Calculated properties

DLPNO-CCSD(T)/CBS//B3LYP-D4 plus ωB97M-V/SMD solvation gives aqueous-phase Si–H hydrolysis by H2O in the Si(SiH3)(OH)2-H cluster model of Si (3 further explicit waters, in pure water, associative path) (remark: this method missed its lab check) a Gibbs free energy of activation ΔG‡ at 25 °C for the greatest climb from the reactants or any previously reached minimum of 106.2 kJ/mol and a log10 of the per-bond transition state theory rate in s⁻¹ at 25 °C in pure H2O of -5.8.

r2SCAN+rVV10 gives Zn+Mo co-substituted AlN in the zinc blende structure (cation site fractions: Zn 6.25%, Mo 2.08%) (stress-free, one quasi-random Al44Zn3MoN48 cell) (remark: not checked against measurements) a unit-cell edge length a of 4.387 angstrom.

r2SCAN+rVV10 gives EtOH adsorbed on fluorinated β-Ga2O3(010), with 2.9 terminal F and 8.7 bridging F per nm² (coverage 0.73 per nm², intact) (remark: the surface is metastable, as it has a lower form) a shortest bond from adsorbate O to surface Ga of 1.95 angstrom, a closest H···F hydrogen-bonding contact, adsorbate O-H as donor of 1.55 angstrom, a largest C-O bond length change upon adsorption of 0.037 angstrom, a largest O-H bond length change upon adsorption of 0.036 angstrom and a largest C-H bond length change upon adsorption of -0.012 angstrom.

r2SCAN gives an interstitial chlorine atom paired with a substitutional germanium impurity in Si (charge +1) (remark: such values missed their lab check; one k-point can split like atoms by about 0.3 eV; the frozen core may make Si's shifts 10 to 20% too large) an initial-state chemical shift of the silicon 2p binding energy for one atom 1.5 Å from the centre of the defect, referenced to the perfect lattice of 1.08 eV, an initial-state chemical shift of the silicon 2p binding energy for one atom 2.7 Å from the centre of the defect, referenced to the perfect lattice of 0.44 eV, an initial-state chemical shift of the silicon 2p binding energy for one atom 3.1 Å from the centre of the defect, referenced to the perfect lattice of 0.35 eV, an initial-state chemical shift of the silicon 2p binding energy for one atom 3.2 Å from the centre of the defect, referenced to the perfect lattice of 0.40 eV, an initial-state chemical shift of the silicon 2p binding energy for one atom 3.3 Å from the centre of the defect, referenced to the perfect lattice of 1.02 eV and an initial-state chemical shift of the silicon 2p binding energy for one atom 3.5 Å from the centre of the defect, referenced to the perfect lattice of 0.36 eV.

r2SCAN+rVV10 predicts that a free-standing (011) film of 4 cation layers cut from polar orthorhombic (Pca21) ZrO2 (polar axis c, with 1 × (OH⁻ added on the positive face and H⁺ added on the negative face) per 38 Å² cell) (remark: not checked against measurements) has a separation of cation layers 1 and 2 (layer 1 at the face with positive polarization charge) of 1.350 angstrom, a separation of cation layers 2 and 3 (layer 1 at the face with positive polarization charge) of 2.068 angstrom and a separation of cation layers 3 and 4 (layer 1 at the face with positive polarization charge) of 1.550 angstrom.

RPBE//rev-vdW-DF2 gives the reaction Rh(acac)(CO)2(g) + 3/2 N2H4(g) → Rh(s) + 3 HCN(g) + 4 CO(g) + 5 H2(g) (acac: acetylacetonate) (remark: this method missed its lab check, putting depositions too far uphill) a reaction energy (electronic) of 7.05 eV, a Gibbs free energy of reaction at 200 °C and 1 bar partial pressure of each gas of -0.83 eV, a Gibbs free energy of reaction at 300 °C and 1 bar partial pressure of each gas of -2.15 eV and a Gibbs free energy of reaction at 400 °C and 1 bar partial pressure of each gas of -3.48 eV.

r2SCAN+rVV10 gives a single In adatom on the W(110) surface (unreacted with the surface) (remark: this method missed its lab check) a binding energy relative to the free atom (positive = bound) of 3.35 eV.

PBE0-D3(BJ)//ωB97X-D3(BJ) gives the gas-phase formation of SiH2ClNHN(CH3)2 and HCl from SiH2Cl2 and (CH3)2NNH2 by protonolysis an enthalpy of reaction at 298 K of 24.0 kJ/mol.

HSE06 (relaxed in HSE06) + transition-state theory with r2SCAN prefactors gives H_i in amorphous InGaZnO4 (mean over sites) (remark: a learned potential made the glass; not checked against measurements) a log10 of the proton hop rate (s⁻¹) to another O, lowest-barrier hop, charge state +1, 100 °C of 4.9, a log10 of the proton hop rate (s⁻¹) to another O, lowest-barrier hop, charge state +1, 250 °C of 7.2 and a log10 of the proton hop rate (s⁻¹) to another O, lowest-barrier hop, charge state +1, 400 °C of 8.5.

CCSD(T)//ωB97X-D3(BJ) gives O atom elimination from OsOCl3 upon gas-phase electron capture to leave the OsCl3⁻ anion (remark: not checked against measurements; a large triples correction) a thermodynamic energy threshold E_thr at 0 K of 2.10 eV.

PBE0-D3(BJ)//ωB97X-D3(BJ) gives the gas-phase dissociative electron attachment e⁻ + CHFClBr → CHFBr + Cl⁻ (remark: not checked against measurements) a thermodynamic energy threshold E_thr at 0 K of -0.14 eV.

PBE0-D3(BJ)/SMD//B3LYP-D4 predicts that the H2PO4⁻-induced splitting of the Si–N bond of the water-solvated silicon nitride cluster Si(OH)3-NHSiH3 (3 further explicit waters, etchant at 1 mol/L, associative path) (remark: this method missed its lab check; the change with temperature is unreliable; ωB97M-V's Si-N barriers are far below those from measured etch rates) has a log10 of the Eyring rate constant per bond (s⁻¹) at 80 °C and 1 M etchant of 2.6 and a log10 of the Eyring rate constant per bond (s⁻¹) at 160 °C and 1 M etchant of 2.6.